PdCrSe<sub>4</sub> (P2/m), antiferromagnetic order between adjacent (001) planes by rev-vdW-DF2 => calculated energy gap 0.00 eV